Calculated properties

With r2SCAN+U, we obtain for MnSnMoO6 (space group P42nm) a dNN(Mo–O) of 1.91 Å, a dNN(Mn–O) of 1.94 Å and a dNN(Sn–O) of 2.01 Å.
With r2SCAN, we obtain for Ge2OF5 (space group C2/m) a dNN(Ge–F) of 1.76 Å and a dNN(Ge–O) of 1.88 Å.